Calculated properties

When L12 MnZn$_3$ (in the TiZn$_3$ lattice) is calculated with PBEsol, the c$_{12}$ is 49.66 GPa, the c$_{44}$ is 55.01 GPa, the largest local magnetic moment (spin contribution) is 3.044 Bohr magnetons, the Poisson's ratio (Hill) is 0.258, the longitudinal wave velocity of the polycrystalline aggregate is 3.899 km s⁻¹ and the aggregate shear-wave velocity V$_S$ is 2.226 km s⁻¹. In experiments on unstrained MnZn3 (α), the ordered moment is 2.5 μB (for Mn, neutron diffraction).

We ran PBE+D3(BJ) on cubic LiAg$_2$Bi (Fm$\bar{3}$m) and found that its mean Fermi speed is 7.849 10⁵ m/s.